Q: What does r2SCAN+rVV10 give for a gain peak (mostly the antisymmetric P-H stretch of PH2 bonded to Ge) in the infrared difference spectrum (after less before, reacting groups only, field normal to the surface, 20 cm-1 line width) of the step PH3(g) → PH2* + H* (at the two atoms of one dimer (bare Ge and bare Ge)) on adsorbate-free Si(001)-(2x1) (cell area 2.4 nm²) (remark: not checked against measurements; this method's intensities are noisy on Si and Ge, and weak ones by twofold or more; the product may have lower forms)?
A: The increase in I_IR per cell, reported as one line of the same peak amplitude is 2.7 km/mol.